We ran r2SCAN with half a core hole on an O atom (of a hydroxyl; neighbours In at 2.23 Å (which has 5 O), In at 2.25 Å (5 O), In at 2.29 Å (6 O); H at 0.993 Å; 0.99 Å from the defect) at interstitial H (charge +1; as a hydroxyl; nearest metals Zn at 2.3 Å, In at 2.6 Å, In at 2.7 Å, In at 2.8 Å and In at 3.0 Å) in amorphous In-Zn-O with In:Zn = 2:1 (remark: such values missed their lab check; a learned potential made the glass) and found that its O K-edge onset energy relative to that of the same atom in the defect-free cell is 2.06 eV and its O K-edge absorption centroid shift relative to the same atom without the defect is 1.55 eV.
When an O atom (neighbours Ga at 1.85 Å (which has 4 O), Ga at 1.90 Å (5 O), In at 2.10 Å (6 O); 2.37 Å from the defect) at an O vacancy (charge +2; the missing O was bonded to 1 In and 2 Ga; nearest metals In at 2.3 Å, Ga at 2.5 Å, Ga at 2.9 Å, Ga at 3.1 Å and Ga at 3.3 Å) in amorphous In-Ga oxide (In:Ga = 1:5) is calculated with r2SCAN with a full core hole (remark: such values missed their lab check; a learned potential made the glass; includes a lasting rearrangement of the glass), the O K-edge onset energy relative to that of the same atom in the defect-free cell is -0.88 eV and the O K-edge absorption centroid shift relative to the same atom without the defect is 0.27 eV.
When an O atom (neighbours Ga at 1.83 Å (which has 4 O), Zn at 1.92 Å (4 O), Zn at 2.03 Å (4 O), Zn at 2.14 Å (3 O); 2.46 Å from the defect) at an O vacancy (charge 0; the missing O was bonded to 1 Ga and 2 Zn; nearest metals Zn at 1.6 Å, Zn at 1.6 Å, Ga at 2.4 Å, Zn at 2.7 Å and Zn at 2.8 Å) in amorphous Ga-Zn oxide (Ga:Zn = 1:5) is calculated with LAK with a full core hole on r2SCAN geometries (remark: such values missed their lab check; a learned potential made the glass), the O K-edge onset energy relative to that of the same atom in the defect-free cell is -0.30 eV and the O K-edge absorption centroid shift relative to the same atom without the defect is -0.17 eV.
When an O atom (neighbours Ga at 1.84 Å (which has 4 O), Ga at 2.05 Å (5 O), In at 2.21 Å (6 O), In at 2.43 Å (6 O); 2.68 Å from the defect) at an O vacancy (charge 0; the missing O was bonded to 1 In and 2 Ga; nearest metals Ga at 1.5 Å, In at 2.1 Å, Ga at 2.1 Å, In at 3.0 Å and In at 3.5 Å) in amorphous In-Ga-O with In:Ga = 2:1 is calculated with r2SCAN with half a core hole (remark: such values missed their lab check; a learned potential made the glass), the O K-edge onset energy relative to that of the same atom in the defect-free cell is -0.28 eV and the O K-edge absorption centroid shift relative to the same atom without the defect is -0.04 eV.